DFT results

Calculations on LiO₄RbW (I-4) with r²SCAN (remark: without LO-TO splitting) yield a highest phonon wavenumber at q = 0 (without LO–TO splitting) of 963 cm-1.

With r²SCAN, we obtain for AgRbS₄Sb₂ (C2) (lattice fixed to that of RbKSb₂S₄) (remark: doubtful: a control may not isolate what it is meant to, or may not be quite as described) a lowest q = 0 optical phonon frequency ν_opt (minus sign if imaginary) of -79.42 cm-1.